formula  case  functional  remark  Zn–F distance of the newly created bond at the product geometry [Å]
hydroxylated wurtzite ZnO(0001) with 5.6 bridging OH per nm²  etch step *Zn + *OH + HF(g) + NH3(g) → *Zn-F + H2O(g) + NH3(g) (HF turning OH into H2O, with NH3 as the proton's relay), 1.08 nm² cell  r²SCAN+rVV10  the polar slab has an unscreened field  1.89